Mo3S4Se2 [P1], two-dimensional (2D) nanosheet, 2-layer stack
functional: HSE06@PBE
remark: doubtful
EA: 3.8 eV

Bi2MnS2Te2 [R3m], two-dimensional (2D) nanosheet, 2-layer stack
functional: rev-vdW-DF2
magnetic moment: 0.7 μB/atom